When O<sub>6</sub>Ra<sub>2</sub>TaTi [I4/mmm, no. 139] is calculated with r²SCAN+U shifted to the HSE06 gap, the ordinary refractive index at 589 nm is 2.28 and the n<sub>c</sub>(589 nm) is 2.22.
We ran r²SCAN shifted to the HSE06 gap on CaFe2O4-type BaLa<sub>2</sub>O<sub>4</sub> and found that its refractive index for 589 nm light polarised parallel to the a-axis is 2.02, its index of refraction for b-polarized light (589 nm) is 2.05 and its n<sub>c</sub>(589 nm) is 2.04.
When Pu2BrCl5 [Pm] is calculated with r²SCAN+rVV10 shifted to the HSE06 gap, the refractive index at 589 nm in a direction 8° from the a axis is 1.94, the refractive index at 589 nm approximately along c* is 1.95 and the refractive index at 589 nm nearly normal to the ac plane is 1.98.
Experiment gives CaNiSi2O6 (C2/c) a refractive index of 1.7513 (clinopyroxene, at 589 nm, middle principal value). We ran r²SCAN+U shifted to the HSE06 gap on CaNiSi2O6 [C2/c] and found that its refractive index at 589 nm at 34° to the c axis is 1.71, its index of refraction for b-polarized light (589 nm) is 1.73 and its refractive index at 589 nm in a direction 50° from the a axis is 1.75.
When FeTe [Cmme, no. 67] is calculated with r²SCAN+rVV10 shifted to the HSE06 gap, the refractive index for 589 nm light polarised parallel to the a-axis is 5.71, the index of refraction for b-polarized light (589 nm) is 4.21 and the n<sub>c</sub>(589 nm) is 3.80.
When Se<sub>3</sub>Sn<sub>2</sub> [Pnma, no. 62] is calculated with r²SCAN+rVV10 shifted to the HSE06 gap, the refractive index for 589 nm light polarised parallel to the a-axis is 4.30, the index of refraction for b-polarized light (589 nm) is 4.09 and the n<sub>c</sub>(589 nm) is 4.66.
We ran r²SCAN+rVV10 shifted to the HSE06 gap on InSbI4 [C2/m] and found that its refractive index at 589 nm in a direction 29° from the a axis is 2.94, its refractive index at 589 nm at 42° to the c axis is 3.03 and its index of refraction for b-polarized light (589 nm) is 3.25.
We ran r²SCAN shifted to the HSE06 gap + SOC on Cl<sub>8</sub>MgPb<sub>3</sub> [R-3m, no. 166] and found that its ordinary refractive index at 589 nm is 2.12 and its n<sub>c</sub>(589 nm) is 1.98.
We ran r²SCAN+rVV10 shifted to the HSE06 gap on Cs2CdU3S8 [R3m] and found that its ordinary refractive index at 589 nm is 3.23 and its n<sub>c</sub>(589 nm) is 2.00.
When In<sub>2</sub>MnS<sub>2</sub>Se<sub>2</sub> [C2, no. 5] is calculated with r²SCAN+rVV10 shifted to the HSE06 gap, the real part of the refractive index at 589 nm with the electric field 6° off the b axis is 2.63, the refractive index at 589 nm approximately along c* is 2.66 and the refractive index at 589 nm in a direction 3° from the a axis is 2.72.
We ran r²SCAN+rVV10 shifted to the HSE06 gap on Ac<sub>2</sub>S<sub>6</sub>TlU [R3, no. 146] and found that its ordinary refractive index at 589 nm is 2.90 and its n<sub>c</sub>(589 nm) is 2.98.
When As<sub>2</sub>NpO<sub>8</sub>Rb [R-3, no. 148] is calculated with r²SCAN shifted to the HSE06 gap, the ordinary refractive index at 589 nm is 1.77 and the n<sub>c</sub>(589 nm) is 1.82.
We ran r²SCAN shifted to the HSE06 gap on Bi<sub>3</sub>Cl<sub>2</sub>NaO<sub>4</sub> [Amm2, no. 38] and found that its refractive index for 589 nm light polarised parallel to the a-axis is 2.26, its index of refraction for b-polarized light (589 nm) is 2.27 and its n<sub>c</sub>(589 nm) is 2.13.
We ran r²SCAN+rVV10 shifted to the HSE06 gap on orthorhombic perovskite BaS<sub>3</sub>Zr and found that its refractive index for 589 nm light polarised parallel to the a-axis is 3.50, its index of refraction for b-polarized light (589 nm) is 3.55 and its n<sub>c</sub>(589 nm) is 3.50.
When AtBrCd [P2<sub>1</sub>/m, no. 11] is calculated with r²SCAN+rVV10 shifted to the HSE06 gap, the refractive index at 589 nm in a direction 8° from the a axis is 2.34, the refractive index at 589 nm approximately along c* is 2.38 and the index of refraction for b-polarized light (589 nm) is 2.44.
When HfO<sub>6</sub>Pb<sub>2</sub>Ti [I4mm, no. 107] is calculated with r²SCAN shifted to the HSE06 gap + SOC, the ordinary refractive index at 589 nm is 2.53 and the n<sub>c</sub>(589 nm) is 2.51.
We ran r²SCAN+U shifted to the HSE06 gap on InO<sub>4</sub>W [Cmmm, no. 65] and found that its refractive index for 589 nm light polarised parallel to the a-axis is 2.54, its index of refraction for b-polarized light (589 nm) is 2.19 and its n<sub>c</sub>(589 nm) is 2.45.
We ran r²SCAN+U shifted to the HSE06 gap on NiO<sub>4</sub>Sb [Imma, no. 74] and found that its refractive index for 589 nm light polarised parallel to the a-axis is 2.39, its index of refraction for b-polarized light (589 nm) is 2.29 and its n<sub>c</sub>(589 nm) is 2.12.
We ran r²SCAN shifted to the HSE06 gap on Cs<sub>2</sub>H<sub>6</sub>IrLi [P-3m1, no. 164] and found that its ordinary refractive index at 589 nm is 1.83 and its n<sub>c</sub>(589 nm) is 1.84.
We ran r²SCAN+rVV10 shifted to the HSE06 gap on Br<sub>3</sub>ClK<sub>2</sub>Zn [P2<sub>1</sub>/m, no. 11] and found that its refractive index at 589 nm in a direction 21° from the a axis is 1.72, its index of refraction for b-polarized light (589 nm) is 1.73 and its refractive index at 589 nm at 40° to the c axis is 1.73.
We ran r²SCAN shifted to the HSE06 gap on Ag<sub>3</sub>Mg<sub>2</sub>O<sub>6</sub>Ru [C2/m, no. 12] and found that its refractive index at 589 nm in a direction 9° from the a axis is 2.82, its index of refraction for b-polarized light (589 nm) is 3.03 and its refractive index at 589 nm approximately along c* is 3.50.
When AgBaS<sub>3</sub>Sc [P2<sub>1</sub>/m, no. 11] is calculated with r²SCAN shifted to the HSE06 gap, the refractive index at 589 nm in a direction 25° from the a axis is 2.62, the index of refraction for b-polarized light (589 nm) is 2.72 and the refractive index at 589 nm at 43° to the c axis is 2.75.
We ran r²SCAN shifted to the HSE06 gap on BaPtP2O7 [Pnma] and found that its refractive index for 589 nm light polarised parallel to the a-axis is 1.78, its index of refraction for b-polarized light (589 nm) is 1.90 and its n<sub>c</sub>(589 nm) is 1.79.
We ran r²SCAN+rVV10 shifted to the HSE06 gap on C<sub>17</sub>H<sub>19</sub>ClN<sub>2</sub>Ti [P-1, no. 2] and found that its refractive index at 589 nm at 51° to the c axis is 1.78, its real part of the refractive index at 589 nm with the electric field 16° off the b axis is 1.92 and its refractive index at 589 nm at 39° to the c axis is 2.14.
When As<sub>3</sub>Ga<sub>3</sub>In<sub>2</sub>S<sub>3</sub> [Pmm2, no. 25] is calculated with r²SCAN+rVV10 shifted to the HSE06 gap, the refractive index for 589 nm light polarised parallel to the a-axis is 3.13, the index of refraction for b-polarized light (589 nm) is 3.14 and the n<sub>c</sub>(589 nm) is 3.21.
When AcLiOTe [P4/nmm, no. 129] is calculated with r²SCAN shifted to the HSE06 gap + SOC, the ordinary refractive index at 589 nm is 2.47 and the n<sub>c</sub>(589 nm) is 2.40.
When Br<sub>4</sub>Cl<sub>3</sub>Sb<sub>3</sub>Se [P3m1, no. 156] is calculated with r²SCAN+rVV10 shifted to the HSE06 gap, the ordinary refractive index at 589 nm is 2.77 and the n<sub>c</sub>(589 nm) is 2.61.
We ran r²SCAN shifted to the HSE06 gap on Cd<sub>3</sub>O<sub>6</sub>Pu [R-3, no. 148] and found that its ordinary refractive index at 589 nm is 2.30 and its n<sub>c</sub>(589 nm) is 2.28.
We ran r²SCAN+rVV10 shifted to the HSE06 gap on AgCsK<sub>2</sub>O [P4/mmm, no. 123] and found that its ordinary refractive index at 589 nm is 2.32 and its n<sub>c</sub>(589 nm) is 2.43.
We ran r²SCAN shifted to the HSE06 gap on GeN<sub>4</sub>SnZn<sub>2</sub> [Pmn2<sub>1</sub>, no. 31] and found that its refractive index for 589 nm light polarised parallel to the a-axis is 2.61, its index of refraction for b-polarized light (589 nm) is 2.59 and its n<sub>c</sub>(589 nm) is 2.63.
We ran r²SCAN+rVV10 shifted to the HSE06 gap on ordered RbTe<sub>0.5</sub>S<sub>0.5</sub> [Pnma, no. 62] and found that its refractive index for 589 nm light polarised parallel to the a-axis is 2.69, its index of refraction for b-polarized light (589 nm) is 1.99 and its n<sub>c</sub>(589 nm) is 2.29.
We ran r²SCAN shifted to the HSE06 gap on B<sub>12</sub>BaH<sub>12</sub> [P31c, no. 159] and found that its ordinary refractive index at 589 nm is 1.79 and its n<sub>c</sub>(589 nm) is 1.80.